Calculated properties

Compound, Symmetry, Case, Method, Remark, Result
AgBiPCl, "Pmn21, No. 31", -, PET-MAD-S 1.6 (machine-learned potential), doubtful: it relaxed to a cell whose proportions differ from the given one's by over 8%, heat of formation -0.31 eV per atom
Sr2GaAl2Ge, "Pmm2, No. 25", -, PW91, -, theoretical band-gap energy 0.00 eV
AgGaSSe, "Pm, No. 6", ε_biax = -1.5% in the (010) plane, PBE+D3(BJ), doubtful, electronic density of states near the Fermi level (within about 0.2 eV) 0.347 states/eV per atom; E(ε) − E(0) 3.309 meV/atom
ZrGe, "Cmcm, No. 63", -, PET-OMat-S (machine-learned potential), -, mean atomic volume 21.6 Å^3/atom
Ga3N2Sb, P3m1, -, PET-MAD-S 1.6 (machine-learned potential), -, mean atomic volume 16.0 Å^3/atom
Al2Ga6Te3Se3S2, "Pm, No. 6", under 1.5 GPa, GLLB-SC, -, average electron effective mass 0.54 m_e
ScBi2FeO6, "R3, No. 146", ε_biax = +2.4% in the (0001) plane, PBEsol, -, maximum local spin moment 3.936 μ_B; E(ε) − E(0) 12.49 meV/atom; direction-averaged in-plane stress σ_ip (positive for tension) 6.537 GPa
La2CdS4, "Fd-3m, No. 227", under 1.5 GPa, LDA, -, mean atomic volume 26.7 Å^3/atom
Hf3Si3N8, "C2, No. 5", -, GLLB-SC, -, average electron effective mass 0.73 m_e
ZrWTe8, "P422, No. 89", -, PBEsol, -, mean atomic volume 28.7 Å^3/atom
Co2NiSi6, "P-3m1, No. 164", -, PBE, -, mean atomic volume 12.9 Å^3/atom
Mn6GaBi, "P-6m2, No. 187", -, PBE, -, heat of formation 0.23 eV per atom
La2NP, "R-3m, No. 166", ε_biax = -1% in the (0001) plane, PBE, -, out-of-plane strain ε_⊥ for the (0001) orientation 0.771 %
Ba2PbTiO6, "Pmm2, No. 25", -3.6% [100] uniaxial strain, PET-OMAD-S (machine-learned potential), -, mean atomic volume 14.3 Å^3/atom
Y3O4Cl, "P4/mmm, No. 123", -, PBE, -, average electron effective mass 0.53 m_e
DyFePd4, "P-6m2, No. 187", -, PBEsol, -, heat of formation -0.34 eV per atom
LaYHf2O7, "Imma, No. 74", -, PBE0@PBE, -, theoretical lowest direct bandgap 6.239 eV
Th2CeO6, Immm, +0.8% uniaxial strain along [001], r²SCAN, doubtful, average electron effective mass 6.80 m_e
Sc5Ga2N7, "C2/m, No. 12", -, MACE-MPA-0 (machine-learned potential), -, mean atomic volume 11.0 Å^3/atom
Ruddlesden-Popper Sr2SnO4, "I4/mmm, No. 139", -, vdW-DF-cx, -, hole effective mass m_h* harmonically averaged over directions 1.323 m_e
ZrSe2, "P42/nmc, No. 137", -, PBE, -, mean atomic volume 24.3 Å^3/atom
RbWO3, Pm-3m, -, optB86b-vdW, -, mean atomic volume 12.6 Å^3/atom
La7Pd3, P63mc, -, PBE, -, mean atomic volume 30.9 Å^3/atom
ordered VS1.5Se0.5, -, "freestanding sheet, isotropic in-plane strain of +4%", r²SCAN+rVV10, doubtful, electron affinity 5.87 eV
Ga2AlAs3, "P3m1, No. 156", -, GLLB-SC, -, average electron effective mass 0.08 m_e
In3AuSn, Cm, -1% uniaxial strain along [010], PBE, -, longest In–neighbour distance in the first coordination sphere 3.224 Å; mean transverse strain ε_trans 0.414 %
GaAlAs2, P3m1, -, GFN1-xTB (tight binding), -, G_VRH 29.41 GPa; Hill Young's modulus E_H 76.09 GPa; relative total energy (Pmc21 phase taken as zero) 3.97 meV/atom
BiSbTe3, R-3m, -1.5% uniaxial strain along [1-100], PBE+D3(BJ), -, mean atomic volume 32.4 Å^3/atom
Fe3Co2Ni7, "P-4m2, No. 115", ε_biax = +2.4% in the (001) plane, SevenNet-0 (machine-learned potential), -, E(ε) − E(0) 5.596 meV/atom; direction-averaged in-plane stress σ_ip (positive for tension) 3.240 GPa
SnSi9, Imm2, -, PET-OMAD-S (machine-learned potential), -, mean atomic volume 21.2 Å^3/atom
ordered Sn0.5Si0.5C, "P3m1, No. 156", ε_biax = +1.2% in the (0001) plane, PBE, -, hole effective mass m_h* harmonically averaged over directions 0.440 m_e; E(ε) − E(0) 3.979 meV/atom; direction-averaged in-plane stress σ_ip (positive for tension) 4.269 GPa
TiSiC2, R3m, -, AM05, -, heat of formation -0.06 eV per atom